* C₁₆H₁₀ZnN₄O₂ (space group P1̄, #2): PBEsol+D3(BJ) (remark: doubtful) conduction-band effective mass 6.21 m_0
* SiO₂ (space group Cc, #9), -0.75% biaxial strain parallel to (001): r2SCAN conduction-band effective mass 0.55 m_0 [experiment: SiO2 (amorphous): electron mass 0.5 m_e (film, tunnelling effective mass, thermally grown thin oxide, Fowler-Nordheim tunnelling)]
* Cd₃Pb₂Se₃TeS (space group Cm, #8): PBEsol (remark: doubtful) conduction-band effective mass 0.34 m_0
* Pb₄SrTe₅ (space group R3̄m, #166): PBEsol conduction-band effective mass 0.16 m_0
* Rb₂CsNbO₄ (space group I4̄2m, #121): HSE06 conduction-band effective mass 0.53 m_0
* ScSeTe (space group P1̄, #2): PBEsol (remark: doubtful: the gap is so narrow that the bands may be inverted) conduction-band effective mass 0.45 m_0
* C12H12N2S2 (space group P-1), at 3 GPa: HSE06+D3 conduction-band effective mass 0.97 m_0
* Rb₂K₂MgBi₂ (space group R3̄m, #166): SCAN conduction-band effective mass 0.17 m_0